Simulation summary

wurtzite gallium nitride, Cd on the Ga site (Cd_Ga), q = -1
functional: r2SCAN
nearest-neighbor Cd–N distance (4 N atoms): 2.18 Å
longitudinal force constant Φ_L(Cd–N) for the 4 N atoms nearest to Cd: 7.1 eV/Å²